## tetragonal Ta5Pd2 in I4/mmm, +1.6% isotropic strain within the (001) plane
MACE-MPA-0 (machine-learned potential) results
remark: without LO-TO splitting
top optical phonon: 150 cm⁻¹

## tetragonal BeCu2Cl4 in I-42m, at 4 GPa
GFN1-xTB (tight binding) results
remark: without LO-TO splitting
top optical phonon: 573 cm⁻¹

## hexagonal ordered Ge0.5Si0.5C in P-6m2, under uniaxial strain of -1% in the [11-20] direction
r2SCAN+D3(BJ) results
remark: without LO-TO splitting
top optical phonon: 953 cm⁻¹

## rhombohedral Nb2Mn3Si in R-3m
PBEsol results
remark: without LO-TO splitting
top optical phonon: 494 cm⁻¹

## BaHOCl in P63mc, on the lattice of BaHOBr
r2SCAN results
remark: without LO-TO splitting
top optical phonon: 3755 cm⁻¹

## orthorhombic ordered Hg0.2Cd0.8Se0.8Te0.2 in Imm2
PBEsol results
remark: without LO-TO splitting
top optical phonon: 183 cm⁻¹

## orthorhombic ordered Mg0.5Cd0.5Se0.5S0.5 in Pmm2, -0.75% isotropic strain within the (001) plane
PBEsol results
remark: without LO-TO splitting
top optical phonon: 271 cm⁻¹

## orthorhombic ordered Ti0.25Hf0.75B in Pmm2
PBEsol results
remark: without LO-TO splitting
top optical phonon: 679 cm⁻¹

## Ca2La2Ag2SeS5 in Cm
SevenNet-0 (machine-learned potential) results
remark: without LO-TO splitting
top optical phonon: 274 cm⁻¹

## triclinic ordered Cu2ZnSiSe2.5S1.5 in P1, shear strain of +4.5% between the [001] and [100] directions
r2SCAN results
remark: without LO-TO splitting
top optical phonon: 478 cm⁻¹

## rhombohedral BaCdO2 in R-3m
PBEsol results
remark: without LO-TO splitting
top optical phonon: 408 cm⁻¹

## tetragonal LaAgSi in I41md
HSE06 results
remark: without LO-TO splitting
top optical phonon: 291 cm⁻¹